Crystal & Case & Method & Remark & Energy difference from the polar Pca2_1 phase, E − E(Pca2_1) [meV per formula unit] \\
\hline
antipolar o-Hf₀.₅Zr₀.₅O₂ (Pbca) with 6.25% of cation sites occupied by Ca and 12.5% by Nb & zero pressure, one Hf₁₃Zr₁₃Nb₄Ca₂O₆₄ SQS & HSE06 on r2SCAN+rVV10 geometries & not checked against measurements & -7.9 \\
vacancy-compensated Sb-doped ZrO₂ in the antipolar Pbca structure, 6.25% Sb on cation sites, 1.56% V_O on O sites & zero pressure, one Zr₃₀Sb₂O₆₃ SQS & r2SCAN+rVV10 & not checked against measurements & -2.1 \\
Ta-doped monoclinic HfO₂ (P21/c) with 12.5% of cation sites doped and charge-compensating cation vacancies on 3.12% of cation sites & zero pressure, one Hf₂₇Ta₄O₆₄ SQS & LDA & not checked against measurements & -53.0 \\
vacancy-compensated Zn-doped ZrO₂ in the antipolar Pbca structure, 3.12% Zn on cation sites, 1.56% V_O on O sites & zero pressure, one Zr₃₁ZnO₆₃ SQS & HSE06 on r2SCAN+rVV10 geometries & not checked against measurements & -2.8 \\
tetragonal (P42/nmc) Hf0.5Zr0.5O2 with Si on 6.25% of the cation sites and uncompensated vacancies on 3.12% of the O sites & stress-free, one quasi-random Hf15Zr15Si2O62 cell & LDA & the same calculation in r2SCAN+rVV10 missed its lab check; the polar phase is strongly distorted; the tetragonal cell is distorted, and is tetragonal only on average & -9.9 \\
Gd-doped monoclinic Hf₀.₅Zr₀.₅O₂ (P21/c) with Gd on 12.5% of cation sites and charge-compensating vacancies on 3.12% of O sites & zero pressure, one Hf₁₄Zr₁₄Gd₄O₆₂ SQS & LDA & not checked against measurements & -12.6 \\
tetragonal HfO₂ (P42/nmc) with cation sites 12.5% occupied by V and 3.12% vacant as charge compensation & zero pressure, one Hf₂₇V₄O₆₄ SQS & HSE06 on r2SCAN+rVV10 geometries & the same calculation in r2SCAN+rVV10 missed its lab check; the tetragonal cell is distorted, and is tetragonal only on average & -23.7 \\
P21/c ZrO₂ co-doped with 6.25% Gd and 3.12% Si on the cation sublattice, charge-compensated by vacancies on 1.56% of O sites & zero pressure, one Zr₂₉Gd₂SiO₆₃ SQS & r2SCAN+rVV10 & not checked against measurements & -18.5 \\
cerium-substituted ZrO₂ in the antipolar Pbca structure with a dopant cation fraction of 6.25% and plane-by-plane filling of contiguous cation planes normal to the polar cell's b axis & fully relaxed Zr₃₀Ce₂O₆₄ supercell & r2SCAN & not checked against measurements & -7.1 \\
Fe-doped orthorhombic Pbcn HfO₂ with 6.25% of cation sites doped and charge-compensating O vacancies on 1.56% of O sites & zero pressure, one Hf₃₀Fe₂O₆₃ SQS & r2SCAN+rVV10 & not checked against measurements & 65.9 \\
t-phase Hf₀.₅Zr₀.₅O₂ (space group P42/nmc) with 6.25 cation% Gd and 6.25 cation% Ta & zero pressure, one Hf₁₄Zr₁₄Gd₂Ta₂O₆₄ SQS & HSE06 on r2SCAN+rVV10 geometries & the same calculation in r2SCAN+rVV10 missed its lab check & 34.3 \\
Er-doped, O-deficient tetragonal Hf₀.₅Zr₀.₅O₂ (P42/nmc) with Er on 6.25% of cation sites and compensating vacancies on 1.56% of O sites & zero pressure, one Hf₁₅Zr₁₅Er₂O₆₃ SQS & r2SCAN+rVV10 & this method missed its lab check & 19.8 \\
antipolar o-HfO₂ (Pbca) with 6.25% of cation sites occupied by Gd and 6.25% by Ta & zero pressure, one Hf₂₈Gd₂Ta₂O₆₄ SQS & PBEsol & not checked against measurements & -16.3 \\
antipolar orthorhombic (Pbca) HfO2 with Y on 12.5% of the cation sites, Si on 6.25% of the cation sites and compensating vacancies on 3.12% of the O sites & stress-free, one quasi-random Hf26Y4Si2O62 cell & HSE06 on r2SCAN+rVV10 geometries & not checked against measurements; the polar phase is strongly distorted & 8.7 \\
ZrO₂:Ti (9.38 cat%) in the monoclinic P21/c phase & zero pressure, one Zr₂₉Ti₃O₆₄ SQS & PBEsol & not checked against measurements & -55.8 \\
Ca-doped orthorhombic Pbcn HfO₂ with 3.12% of cation sites doped and charge-compensating O vacancies on 1.56% of O sites & zero pressure, one Hf₃₁CaO₆₃ SQS & r2SCAN+rVV10 & not checked against measurements & 86.2 \\